Computed values

Task: estimate the r2SCAN meta-GGA result for monoclinic Hg2SiGe2 (Cm, no. 8).
Answer: density of states within about 0.2 eV of the Fermi energy 0.241 states/eV per atom

Q: What does r2SCAN meta-GGA give for cubic IrRuZnGa (F-43m, no. 216) (biaxially strained by -2% in the (110) plane)?
A: The density of states within about 0.2 eV of the Fermi energy is 0.849 states/eV per atom, the average v_F is 4.705 10⁵ m/s, the strain energy is 14.95 meV atom⁻¹ and the average of the two in-plane principal stresses (tension taken as positive) is -9.107 GPa.